First-principles data

Calculations on Mg2ZnO3 (space group P-3m1) with DFT-r2SCAN yield an average volume per atom of 9 A^3/atom. Calculations on a (001) slab of AgC2N3 (space group P21/m) with r2SCAN+rVV10 yield a surface energy γ of 0.2 J/m². Calculations on Zr2CN (space group R-3m) with DFT-r2SCAN yield an average volume per atom of 13 A^3/atom. With DFT-r2SCAN, we obtain for CaAs2O6 (space group P-31m) a density of 4.59 g/cm^3 and a cohesive energy per atom of 4.70 eV atom⁻¹. With r2SCAN+rVV10, we obtain for a (001) slab of Hg2Cd2GeS6 (space group Cc) a surface energy γ of 0.5 J/m². Calculations on FeB2O4 (space group I-4) with r2SCAN+U yield a min. optical phonon freq. of 173 cm⁻¹. With DFT-r2SCAN, we obtain for NaAlI4 (space group Pnna) a theoretical Eg of 3.6 eV. With DFT-HSE06, we obtain for GaAl3As4 (space group P63mc) a HSE06 Fermi surface complexity factor for electrons of 2.1, a HSE06 electron effective mass along the lightest direction of 0.25 m₀, a HSE06 electron effective mass along the heaviest direction of 0.63 m₀, a min[E_CB2(k) − E_CB1(k)] for k near the CBM (HSE06) of 0.01 eV, an assured electron Fermi-surface complexity factor Nv*K* at the HSE06 level of 1.1 and an assured m*_DOS,e (HSE06) of 0.15 m₀. With derived from AMSET without the carriers' screening of phonons (r2SCAN's bands fitted to HSE06's, with spin-orbit coupling), and from the phonons' Boltzmann equation (r2SCAN+U), we obtain for KTl3Cu4O4 (space group Cm) (temperature: 300, bands: hse06, carriers: holes, doping: 19) a peak p-type ZT at 300 K with the calculated lattice thermal conductivity of 0.12. With Boltzmann equation in PET-OMat, on a structure that the potential relaxed and DFT didn't, we obtain for FeF3 (space group R-3c) (temperature: 300) an average κL at 300 K (MLIP, BTE) of 6.08 W/mK, a largest eigenvalue of the κl tensor at 300 K (MLIP + BTE) of 7.62 W/mK, a κL along the lowest-κ direction at 300 K (MLIP, BTE) of 5.31 W/mK, a κph anisotropy ratio (max/min, 300 K, MLFF + BTE) of 1.43, an isotropic average of κl at 300 K in the absence of isotopic disorder (MLFF-based Boltzmann transport calculation) of 6.08 W/mK and a mean relative phonon linewidth at 300 K (BTE, machine-learning potential) of 2.73 %. With Slack's formula on r2SCAN's elastic constants, we obtain for ScTa3S6 (space group R32) a lattice thermal conductivity at 300 K from the Slack model of 6.2 W/mK. Calculations on a (101) slab of (C2H6)(CH4)(HCl)2(PBrF2) (space group P1) with r2SCAN+rVV10 (remark: perhaps lowered by a distortion) yield a surface energy γ of 0.1 J/m². With DFT-r2SCAN, we obtain for Mg2SnGeSb4 (space group I-4) a net spin moment of 0.0 μB per atom. Calculations on PbNi2V2O8 (space group I41cd) with r2SCAN+U yield a modulus of rigidity of 53 GPa and a modulus of elasticity of 134 GPa. Calculations on a (100) slab of Si20BC18N (space group Pmm2) with DFT-r2SCAN (remark: may be polar) yield a surface energy γ of 3.1 J/m². With DFT-r2SCAN, we obtain for SrMn4Be10As10 (space group C2/m) a theoretical Eg of 0.3 eV. With Boltzmann equation in PBEsol, we obtain for vacancy-ordered double perovskite Cs2SnCl6 (space group Fm-3m) (temperature: 300) an average fractional linewidth Γ/ω at T = 300 K from the phonon BTE with PBEsol force constants of 11.66 %. With MPB, on r2SCAN+rVV10 with the gap of HSE06, we obtain for ordered Hg0.25Cd0.75Te (space group P-43m) a shortest wavelength with anomalous dispersion in a waveguide of 1389 nm. Calculations on a (110) slab of CuNi3O6 (space group Cmmm) with DFT-r2SCAN yield a surface energy γ of 1.2 J/m². With r2SCAN with the gap of HSE06, with independent particles, we obtain for half-Heusler ZrCoSb (space group F-43m) an imaginary refractive index k of the film at 365 nm of 3.17 and a film RI at 365 nm of 4.90. Calculations on TlBaLaSc2Se2S4 (space group Cmmm) with DFT-HSE06 yield a BTE-calculated a-axis lattice thermal conductivity κL at T = 300 K at the HSE06 level of 0.53 W/mK, a lattice thermal conductivity along the b axis at 300 K from the Boltzmann transport equation with HSE06 of 1.31 W/mK, a c-axis lattice thermal conductivity at 300 K from the Boltzmann transport equation with HSE06 of 1.33 W/mK, a phonon MFP at 50% of cumulative κL at 300 K from the HSE06 Boltzmann transport equation of 2.3 nm, a mean phonon thermal conductivity κph at 300 K for isotopically pure material (Boltzmann transport, HSE06) of 1.06 W/mK and a τ_4ph⁻¹/τ_tot⁻¹ for heat-carrying phonons at T = 300 K (HSE06, Boltzmann equation) of 14.4 %. With DFT-r2SCAN, we obtain for Be3Ge2O7 (space group P21) a density of 4.05 g/cm^3, a ΔE vs. competing phases of 95 meV/atom and a cohesive energy per atom of 5.57 eV atom⁻¹. With r2SCAN+rVV10, we obtain for Sr3Ag8TiNb3O13 (space group P4/n) an average volume per atom of 14 A^3/atom. Calculations on PbPt3O6 (space group Cmmm) with DFT-r2SCAN yield a theoretical Eg of 0.0 eV.